DFT results

When Zn4Y3CsTe2 [P-6m2] is calculated with r²SCAN, the calculated density is 5.50 g/cm³, the decomposition energy (negative if stable) is 31 meV/atom, the cohesive energy E_c is 3.26 eV atom⁻¹ and the density of states at the Fermi energy is 0.32 per eV per atom.

We ran r2SCAN+rVV10 on Ge2Sb2Te5 [R-3m] and found that its mean atomic volume is 30.2 Å³/atom.